Computed values

Within r2SCAN+rVV10, SiMe2(NMe2)2 adsorbed on aminated monoclinic HfO2(001), with 3.8 bridging NH2 and 3.8 bridging OH per nm² (intact molecule, surface coverage 0.95 nm^-2) (remark: the surface is metastable, as it has a lower form) is found to have a net Bader charge on the adsorbate of 0.00 e and a vacuum level shift on adsorption of -0.24 eV.